Calculated properties

We ran r2SCAN meta-GGA on monoclinic HfZrO₄ (HZO) (P2₁) (temperature: 300) and found that its lattice thermal conductivity along c at 300 K by the Boltzmann equation in r2SCAN is 7.89 W/(m K).
When tetragonal SrCu₂Ge₂ (I4/mmm) is calculated with r2SCAN+rVV10, the shear modulus is 50 GPa and the Young's modulus is 124 GPa.
We ran r2SCAN meta-GGA on CuBe18BSe20 (P2) and found that its lattice thermal conductivity in its best direction at 300 K by the Boltzmann equation in r2SCAN is 33.39 W/(m K) and its rise in the lattice thermal conductivity in r2SCAN at 300 K with one isotope of each element is 25.3 %.
We ran r2SCAN+rVV10 on tetragonal Ta₃Ga₂ (P4/mbm) and found that its energy of formation is -0.37 eV/atom.
When a (110) slab of tetragonal Ge₂AsO₆ (P4₂/mnm) is calculated with r2SCAN meta-GGA (remark: perhaps lowered by a distortion), the surface energy is 0.39 J/m2.
We ran r2SCAN meta-GGA on orthorhombic K₂CuVS₄ (Fddd) and found that its bulk modulus is 23 GPa.
When cubic Lu₃HfCu₄Sn₄ (P4̄3m) is calculated with r2SCAN meta-GGA, the bulk modulus is 97 GPa.
When a (112̄3) slab of rhombohedral Y₄NiRh₃BiTe₃ (R3m) (NSP calculation) is calculated with r2SCAN+rVV10, the surface energy is 1.33 J/m2.